A neutral Ag antisite on the Sn site (5-fold site) in Ba$_2$Ag$_4$Sn$_3$Bi (P$\bar{4}$m2, No. 115) (30-atom simulation cell, with respect to the elemental phases) was studied in r2SCAN+SOC (remark: doubtful: it includes the strain energy of another functional's geometry), where its defect formation energy equals 0.84 eV. A neutral Pt antisite on the Hf site in CrB-type HfPt (24-atom supercell, Hf-rich conditions) was studied in hybrid DFT (HSE06) (remark: doubtful: it includes the strain energy of another functional's geometry), where its defect formation energy equals 4.42 eV. A neutral Nb vacancy in Nb4Pd5 (I4/mmm) (27-atom cell, Nb-rich) was studied in hybrid DFT (HSE06) (remark: doubtful: it includes the strain energy of another functional's geometry), where its defect formation energy equals 2.30 eV. A neutral vacancy on the O sublattice (next to 1 Si) in Cd$_4$GeSiO$_8$ (P2/m, No. 10) (28-atom simulation cell, with respect to the elemental phases) was studied in hybrid DFT (HSE06) (remark: doubtful: it includes the strain energy of another functional's geometry), where its defect formation energy equals 4.08 eV. Within DFT (r2SCAN), neutral O at an interstitial site in CsMnVCl$_6$ (P312, No. 149) (27-atom simulation cell, with respect to the elemental phases) (remark: doubtful: the reference from which the result counts may be unsound) is found to have a defect formation energy of 2.50 eV. Within MACE-MPA-0 (machine-learned potential), a neutral Se antisite on the Sn site (next to 4 S and 2 Se) in a sheet of Sn$_3$S$_2$Se$_4$ (27-atom simulation cell, with respect to the elemental phases) is found to have a defect formation energy of 2.02 eV. A neutral vacancy on the Mo sublattice (site 1 of 3) in Zr$_2$TiMo$_3$N$_6$ (P312, No. 149) (36-atom simulation cell, with respect to the elemental phases) was studied in r2SCAN-L (remark: doubtful: it includes the strain energy of another functional's geometry), where its defect formation energy equals 1.19 eV. Within PET-OMAD-S (machine-learned potential), a neutral V-on-Al antisite (14-fold site) in V2Al3 (C2/m) (30-atom cell, V-rich) is found to have a defect formation energy of 0.32 eV. Within DFT-PBEsol, a neutral vacancy on the Au sublattice in Ni$_5$AuSn$_2$ (Ama2, No. 40) (48-atom simulation cell, with respect to the elemental phases) is found to have a defect formation energy of 0.27 eV. A neutral vacancy on the Sc sublattice (11-fold site) in Sc$_5$Ge$_3$ (Fmmm, No. 69) (32-atom supercell, Ge-rich conditions) was studied in r2SCAN+D3(BJ)-ATM, where its defect formation energy equals 0.89 eV. Within DFT (r2SCAN), a neutral vacancy on the Al sublattice (12-fold site) in G-phase Ti$_6$Ni$_7$Al$_{16}$ (29-atom simulation cell, with respect to the elemental phases) is found to have a defect formation energy of 2.51 eV. A neutral Se antisite on the Te site (site 1 of 2) in In$_3$GaTe$_2$Se$_2$ (R3m, No. 160) (32-atom simulation cell, with respect to the elemental phases) was studied in rVV10, where its defect formation energy equals -0.45 eV. Within r2SCAN+D3(BJ)-ATM, a neutral Ga vacancy (site 2 of 3) in Ga2AlP3 (P-4m2) (48-atom cell, from the pure elements) is found to have a defect formation energy of 4.98 eV. Within PBEsol+D3(BJ), a neutral vacancy on the K sublattice in K$_2$TeBr$_4$I$_2$ (C2/m, No. 12) (36-atom simulation cell, with respect to the elemental phases) (remark: doubtful: it includes the strain energy of another functional's geometry) is found to have a defect formation energy of 4.89 eV. A neutral Se interstitial in CdZnSe$_2$ (I$\bar{4}$2d, No. 122) (32-atom simulation cell, with respect to the elemental phases) was studied in DFT (r2SCAN), where its defect formation energy equals 1.91 eV. A neutral Se vacancy (site 3 of 5) in Cd4Hg2Se5Te (Cm) (36-atom cell, from the pure elements) was studied in MACE-MPA-0 (machine-learned potential), where its defect formation energy equals 1.75 eV. Within DFT-PBEsol, a neutral vacancy on the As sublattice in BeSnPAs (Cc, No. 9) (32-atom simulation cell, with respect to the elemental phases) is found to have a defect formation energy of 1.93 eV. Within DFT (r2SCAN), a neutral vacancy on the Pu sublattice in PuCl$_3$ (P6$_3$/m, No. 176) (24-atom supercell, Pu-rich conditions) (remark: doubtful: it includes the strain energy of another functional's geometry) is found to have a defect formation energy of 6.89 eV. A neutral vacancy on the Se sublattice (site 1 of 3) in BaSe$_3$ (Pc, No. 7) (32-atom supercell, Se-rich conditions) was studied in DFT (r2SCAN) (remark: doubtful: it relaxed to a cell whose proportions differ from the given one's by over 8%), where its defect formation energy equals 0.66 eV. A neutral Pd antisite on the In site (next to 5 In and 6 Pd) in PdIn (C2/m, No. 12) (30-atom supercell, In-rich conditions) was studied in SG4 (remark: doubtful: it includes the strain energy of another functional's geometry), where its defect formation energy equals 2.19 eV. A neutral O interstitial in BaRhBiO$_6$ (P312, No. 149) (27-atom simulation cell, with respect to the elemental phases) was studied in MACE-MPA-0 (machine-learned potential), where its defect formation energy equals 0.20 eV. Within PET-OMat-S (machine-learned potential), a neutral Cu-on-Tl antisite in CuTl2PbN6O12 (Fmmm) (44-atom cell, from the pure elements) is found to have a defect formation energy of 2.12 eV. Within DFT (r2SCAN), a neutral vacancy on the N sublattice (site 2 of 3) in Hf$_4$Zr$_2$C$_3$N$_3$ (Pmm2, No. 25) (24-atom simulation cell, with respect to the elemental phases) (remark: doubtful) is found to have a defect formation energy of 3.60 eV. A neutral Fe antisite on the Pt site in Fe$_4$RhPt (F$\bar{4}$3m, No. 216) (24-atom simulation cell, with respect to the elemental phases) was studied in SOGGA11 (remark: doubtful: it includes the strain energy of another functional's geometry), where its defect formation energy equals 0.83 eV.